Compound, Symmetry, Case, Functional, WF [eV]
tetragonal LaPt2ZnSi, P4/nmm, "(100) facet, 6.3 Å film", r²SCAN+SOC, 3.8
monoclinic TiVSi4, C2/m, "(001) facet, 7.1 Å film", HSE06, 4.5